compound; case; theory; remark; result
α-cristobalite SiO2(101) with 4.9 single Si-OH groups per nm²; "reaction O-Sn(NMe2)3* → O-SnH(NMe2)2* + MeN=CH2 (β-hydride elimination; following O-H* + Sn(NMe2)4 → O-Sn(NMe2)3* + HNMe2; the grafted Sn is bonded to one O of the surface), 1.63 nm² supercell"; transition-state theory on ωB97M-V//r²SCAN+rVV10; not checked against measurements; "lg(k/s⁻¹) at 100 °C -17.8; lg(k/s⁻¹) at 200 °C -11.3; lg(k/s⁻¹) at 300 °C -7.0; lg(k/s⁻¹) at 400 °C -4.0"
low-density a-InGaZnO4 (ρ = 5.53 g/cm³); "O atom (bonded to 1 In, 2 Ga and 1 Zn; 3.93 Å from the defect) at an O vacancy holding two H (charge +2; as one H on metal and a hydroxyl; the missing O was bonded to 2 In and 1 Zn; nearest metals In at 2.1 Å, In at 2.1 Å, Zn at 2.6 Å, Zn at 3.6 Å and Zn at 3.6 Å)"; LAK on r²SCAN geometries; "such values missed their lab check; a learned potential made the glass"; NQCC C_Q for ¹⁷O 3.70 MHz